Simulation summary

r²SCAN gives Nb-doped Ir Σ5 (310)[001] symmetric tilt grain boundary (fcc) (substituting for Ir 2.3 Å from the boundary plane, one solute atom per 0.94 nm²) (remark: this method missed its lab check) an energy change on moving the solute from a substitutional site in bulk Ir to the segregation site of -0.17 eV.